MVS predicts that AgNb8 [I4/mmm] (under biaxial strain of +1% in the (001) plane) has an average DOS within approximately ±0.2 eV of the Fermi level of 0.942 states/eV per atom.

PBEsol predicts that CrRh2 [P63/mmc] ((11-20) plane strained biaxially by +2%, remaining dimensions unchanged) has an average DOS within approximately ±0.2 eV of the Fermi level of 0.834 states/eV per atom, a strain energy per atom of 20.26 meV atom⁻¹ and a mean in-plane stress (negative in compression) of 11.94 GPa.

SCAN predicts that rock-salt SnAs [Fm-3m] (at 1 GPa) has an average DOS within approximately ±0.2 eV of the Fermi level of 0.291 states/eV per atom and a Fermi-surface average of vF of 16.09 10⁵ m/s.

r2SCAN+rVV10 gives Hf2SSe2Te [P3m1] (+0.75% uniaxial strain along [11-20]) an average DOS within approximately ±0.2 eV of the Fermi level of 0.169 states/eV per atom.

LDA predicts that TiTaWGa [F-43m] (remark: doubtful: the average over energy may be far from the value at the Fermi level itself, and can even change the other way) has an average DOS within approximately ±0.2 eV of the Fermi level of 0.381 states/eV per atom.

PBEsol gives CaGePt2Ti [I-4m2] an average DOS within approximately ±0.2 eV of the Fermi level of 0.725 states/eV per atom, a shear modulus (VRH average) of 33.33 GPa, a Young's modulus E in the Hill approximation of 91.94 GPa, a C11 of 143.0 GPa, a C12 of 106.3 GPa and a C13 of 114.8 GPa.

HSE06 gives MgRh2Ta [P4/mmm] (keeping the MgWRh2 lattice) an average DOS within approximately ±0.2 eV of the Fermi level of 0.648 states/eV per atom and a Fermi-surface average of vF of 5.767 10⁵ m/s.

r2SCAN gives TiC [P-6m2] an average DOS within approximately ±0.2 eV of the Fermi level of 0.177 states/eV per atom and a Fermi-surface average of vF of 2.857 10⁵ m/s.

HSE06 predicts that Ba3MgO [Pm-3m] has an average DOS within approximately ±0.2 eV of the Fermi level of 0.779 states/eV per atom.

PBEsol gives GeSn [C2/m] an average DOS within approximately ±0.2 eV of the Fermi level of 0.045 states/eV per atom.

HSE06 gives La2PdSi [Amm2] (keeping the La2CuSi lattice) an average DOS within approximately ±0.2 eV of the Fermi level of 0.459 states/eV per atom and a Fermi-surface average of vF of 2.700 10⁵ m/s.

PBEsol predicts that AgHfPdZn [F-43m] has an average DOS within approximately ±0.2 eV of the Fermi level of 0.608 states/eV per atom, a Fermi-surface average of vF of 4.728 10⁵ m/s, a shear modulus (VRH average) of 23.55 GPa, a Young's modulus E in the Hill approximation of 67.12 GPa, a C11 of 159.6 GPa and a C12 of 143.3 GPa.

HSE06 predicts that AlPd2Y [P63/mmc] (under 3 GPa pressure) has an average DOS within approximately ±0.2 eV of the Fermi level of 0.454 states/eV per atom.

r2SCAN predicts that B2Fe [Pmmn] has an average DOS within approximately ±0.2 eV of the Fermi level of 0.248 states/eV per atom.

PBEsol gives NbRu2Zr [Fm-3m] an average DOS within approximately ±0.2 eV of the Fermi level of 0.925 states/eV per atom, a Fermi-surface average of vF of 3.618 10⁵ m/s, a free-carrier plasma energy averaged over all directions of 4.873 eV and a ⟨ρλ⟩ (orientational average) of 10.03 10⁻¹⁶ Ω m².

HSE12s+SOC predicts that Ag2CuMo2 [I4mm] (under 8 GPa pressure) has an average DOS within approximately ±0.2 eV of the Fermi level of 0.537 states/eV per atom.

PBEsol gives TaVB4 [P6/mmm] an average DOS within approximately ±0.2 eV of the Fermi level of 0.384 states/eV per atom, a shear modulus (VRH average) of 234.9 GPa, a Young's modulus E in the Hill approximation of 561.7 GPa, a C11 of 665.3 GPa, a C12 of 135.3 GPa and a C13 of 173.8 GPa.

PBEsol predicts that Cd2PbPtSr [I4mm] has an average DOS within approximately ±0.2 eV of the Fermi level of 0.534 states/eV per atom.

HSE06 gives Au2CuNiSn2 [Immm] (uniaxial strain ∥ [001]: +2.25%) an average DOS within approximately ±0.2 eV of the Fermi level of 0.306 states/eV per atom, a strain energy per atom of 3.078 meV atom⁻¹ and an axial stress under uniaxial loading (tensile positive) of 2.576 GPa.

BEEF-vdW predicts that RuTa5 [C2/m] (uniaxial strain ∥ [010]: +3%) has an average DOS within approximately ±0.2 eV of the Fermi level of 0.706 states/eV per atom, a strain energy per atom of 9.087 meV atom⁻¹ and an axial stress under uniaxial loading (tensile positive) of 5.717 GPa.

PBEsol gives NbPdAl [P63/mmc] an average DOS within approximately ±0.2 eV of the Fermi level of 0.717 states/eV per atom, a shear modulus (VRH average) of 54.89 GPa, a Young's modulus E in the Hill approximation of 149.2 GPa, a C11 of 283.1 GPa, a C12 of 138.2 GPa and a C13 of 119.9 GPa.

OFR2 gives NbPdWZr [Immm] (ε = +2% along [010], all other strain components zero) an average DOS within approximately ±0.2 eV of the Fermi level of 0.861 states/eV per atom.

BEEF-vdW gives Ge2PTi3Zr3 [P-62m] an average DOS within approximately ±0.2 eV of the Fermi level of 0.377 states/eV per atom.

LAK predicts that Ge2W [P6222] has an average DOS within approximately ±0.2 eV of the Fermi level of 0.183 states/eV per atom.

PBEsol predicts that TiPd7 [Fm-3m] (-1.5% biaxial strain in the (001) plane) has an average DOS within approximately ±0.2 eV of the Fermi level of 1.079 states/eV per atom, a strain energy per atom of 3.956 meV atom⁻¹ and a mean in-plane stress (negative in compression) of -3.178 GPa.

LDA gives ScCu2NiB [P4/mmm] an average DOS within approximately ±0.2 eV of the Fermi level of 0.511 states/eV per atom.

rVV10 gives Ni4TeS3 [Pm] (-0.75% uniaxial strain along [100]) an average DOS within approximately ±0.2 eV of the Fermi level of 0.791 states/eV per atom, a strain energy per atom of 0.237 meV atom⁻¹ and an axial stress under uniaxial loading (tensile positive) of -0.588 GPa.

PBEsol+SOC gives Au2Si2Y [I4/mmm] an average DOS within approximately ±0.2 eV of the Fermi level of 0.245 states/eV per atom.

r2SCAN gives AlB2-type B2Mg ([1-100]–[11-20] shear strain: +3%) an average DOS within approximately ±0.2 eV of the Fermi level of 0.217 states/eV per atom, a Fermi-surface average of vF of 8.728 10⁵ m/s, a strain energy per atom of 5.178 meV atom⁻¹ and a shearing stress (τ) of 5.766 GPa.

BEEF-vdW predicts that CoTi2 [I4/mcm] (keeping the Zr2Co lattice) has an average DOS within approximately ±0.2 eV of the Fermi level of 1.549 states/eV per atom.

LDA gives Ni2Al [Cmc21] (at 10 GPa) an average DOS within approximately ±0.2 eV of the Fermi level of 0.680 states/eV per atom.

HSE06 gives Pd5Sn [C2/m] an average DOS within approximately ±0.2 eV of the Fermi level of 0.334 states/eV per atom.